Simulation summary

Q: What does r2SCAN+rVV10 give for the reaction O-H* + ZnEt2 → O-ZnEt* + C2H6 (first ligand exchange) on β-Si3N4 (0001) surface with OH and NH densities of 6.0 and 6.0 nm⁻², respectively (1.50 nm² cell)?
A: The H-C distance at the transition state (a bond that the reaction forms) is 1.43 Å, the Zn-O distance at the transition state (a bond that the reaction forms) is 2.21 Å, the O-H distance at the transition state (a bond that the reaction breaks) is 1.22 Å, the Zn-C distance at the transition state (a bond that the reaction breaks) is 2.09 Å and the lower bound on the transition state's imaginary frequency is 1189 cm-1.

Q: What does r2SCAN+rVV10 give for the reaction O-H* + O-AlMeCl* → (O)2AlCl* + CH4 (later ligand exchange; following O-H* + AlMe2Cl → O-AlMeCl* + CH4; the grafted Al is bonded to one O and two OH of the surface) on amorphous Ta2O5 surface with an OH density of 4.7 nm⁻² (1.27 nm² cell) (remark: one patch of a glass that a learned potential made)?
A: The H-C distance at the transition state (a bond that the reaction forms) is 1.43 Å, the O-H distance at the transition state (a bond that the reaction breaks) is 1.24 Å, the Al-C distance at the transition state (a bond that the reaction breaks) is 2.09 Å and the lower bound on the transition state's imaginary frequency is 1128 cm-1.

Q: What does r2SCAN+rVV10 give for the reaction O-H* + AlMe3 → O-AlMe2* + CH4 (first ligand exchange) on low-quartz SiO2(10-10) with 7.6 vicinal silanols per nm² (1.31 nm² cell)?
A: The H-C distance at the transition state (a bond that the reaction forms) is 1.37 Å, the Al-O distance at the transition state (a bond that the reaction forms) is 3.15 Å, the O-H distance at the transition state (a bond that the reaction breaks) is 1.27 Å, the Al-C distance at the transition state (a bond that the reaction breaks) is 2.11 Å and the lower bound on the transition state's imaginary frequency is 1008 cm-1.

Task: estimate the r2SCAN+rVV10 result for the reaction O-H* + Mn(EtCp)2 → O-Mn(EtCp)* + EtCpH (first ligand exchange) on α-phase Al2O3(0001) surface after hydroxylation, with an areal density of bridging OH of 15.3 nm⁻² (1.37 nm² cell) (remark: crowded by its periodic images).
Answer: H-C distance at the transition state (a bond that the reaction forms) 1.49 Å, Mn-O distance at the transition state (a bond that the reaction forms) 2.08 Å, O-H distance at the transition state (a bond that the reaction breaks) 1.24 Å, Mn-C distance at the transition state (a bond that the reaction breaks, shortest of 5) 2.77 Å, Mn-C distance at the transition state (a bond that the reaction breaks, longest of 5) 5.02 Å and lower bound on the transition state's imaginary frequency 1244 cm-1

Q: What does r2SCAN+rVV10 give for the reaction Si-H* + AlMe3 → Si-AlMe2* + CH4 (ligand exchange on a hydrogen-ended surface) on hydrogen-terminated Si(110) surface with one H atom bonded to each topmost Si (1.25 nm² cell)?
A: The H-C distance at the transition state (a bond that the reaction forms) is 1.56 Å, the Al-Si distance at the transition state (a bond that the reaction forms) is 2.70 Å, the Si-H distance at the transition state (a bond that the reaction breaks) is 1.94 Å, the Al-C distance at the transition state (a bond that the reaction breaks) is 2.09 Å and the lower bound on the transition state's imaginary frequency is 1189 cm-1.